When Si: the Si(001) surface with 1 Cl, 1 Ge and 3 H added, structure 1fb5ae is calculated with PBEsol, the energy from the start is -3.48 eV. We ran PBEsol on HfO2: polar orthorhombic HfO2 with 1 H added, in charge state +1, structure 340821 and found that its energy from the start is -0.73 eV. We ran PBEsol on SiC: 4H-SiC with 1 Al and 2 C added, and 2 Si removed, in charge state −1, structure 1fa812 and found that its energy from the start is -4.22 eV. When C: diamond with 4 H added, in charge state −1, structure 6195a1 is calculated with r²SCAN, the energy from the start is -2.26 eV. When MgO: MgO with 2 B and 1 N added, and 1 Mg and 1 O removed, in charge state +1, structure a866ce is calculated with PBEsol, the energy from the start is -5.09 eV. We ran PBEsol on GaN: GaN with 1 C and 3 F added, in charge state −1, structure b70565 and found that its energy from the start is -2.22 eV. When Al2O3: the α-Al2O3(0001) surface with 2 Cl and 2 H added, structure 45ef40 is calculated with PBEsol, the energy from the start is -1.70 eV. When MoS2 monolayer with 1 extra Ni and 3 extra O (model 281523) is calculated with PBEsol, the energy from the start is -0.37 eV.